According to MACE-MPA-0 (machine-learned potential), a neutral Zr vacancy (site 2 of 2) in ZrCuGa in Imm2 (24-atom cell, from the pure elements) has a formation energy of 2.55 eV.
According to MACE-MPA-0 (machine-learned potential), a neutral Ta-on-Mo antisite in TaMoS3Se in P-3m1 (36-atom cell, from the pure elements) (remark: doubtful: it includes the strain energy of another functional's geometry) has a formation energy of -0.61 eV.
According to HSE06, a neutral missing Te atom (site 1 of 6) in ZnHgCdTe3 in P3m1 (36-atom cell, from the pure elements) has a formation energy of 2.02 eV.
At the HSE06 level, neutral antisite Zr on the Mg sublattice (site 4 of 5) in ZrMg14Ca in P4/mmm (32-atom cell, from the pure elements) (remark: doubtful: it includes the strain energy of another functional's geometry) shows a formation energy of 0.27 eV.
According to SCAN, a neutral missing Au atom (next to 8 Au and 4 Nb) in AgAu4Nb in P4/mmm (24-atom cell, from the pure elements) (remark: doubtful: it includes the strain energy of another functional's geometry) has a formation energy of 1.75 eV.
According to r²SCAN+rVV10, a neutral missing Fe atom in Al3FeSi2 in I4cm (24-atom cell, from the pure elements) has a formation energy of 2.58 eV.
At the PET-OMat-S (machine-learned potential) level, a neutral Pd vacancy in SrPd2Zn in C2/m (36-atom cell, from the pure elements) shows a formation energy of 1.76 eV.
At the MACE-MPA-0 (machine-learned potential) level, a neutral missing In atom (site 3 of 8) in In8P3As5 in R3m (48-atom cell, from the pure elements) shows a formation energy of 3.25 eV.